First-principles data

zircon-type hafnium(IV) silicate, Co(Hf) defect, charge -3, spin 1, about C2v symmetry, nucleus: Co with 6 O at 2.15 to 2.28 Å, part of the defect and with the most spin by PBEsol on HSE06 geometries (remark: transition-metal guests' couplings missed their lab check; the orbital term is left out, and may be large) -> isotropic hyperfine coupling constant of ⁵⁹Co -183 MHz, b(⁵⁹Co) (defined by A_∥ = a + 2b) 18.8 MHz
cubic yttrium sesquioxide, Co(Y) defect, charge +2, spin 3, on the Y site with 6 O at a mean 2.28 Å, about C1 symmetry, nucleus: Co with 4 O at 1.83 to 1.85 Å, part of the defect and with the most spin by HSE06 hybrid DFT (remark: transition-metal guests' couplings missed their lab check; a lower, rearranged state exists; the orbital term is left out, and may be large) -> isotropic hyperfine coupling constant of ⁵⁹Co -140 MHz, b(⁵⁹Co) (defined by A_∥ = a + 2b) 1.16 MHz
Si2N2O (disilicon dinitride oxide) (space group #36), Co(Si) defect, charge -2, spin 3/2, about C1 symmetry, nucleus: Co with 1 O at 1.87 Å and 3 N at 1.95 to 1.96 Å, part of the defect and with the most spin by HSE06 hybrid DFT (remark: transition-metal guests' couplings missed their lab check; the orbital term is left out, and may be large) -> isotropic hyperfine coupling constant of ⁵⁹Co -129 MHz, b(⁵⁹Co) (defined by A_∥ = a + 2b) 23.4 MHz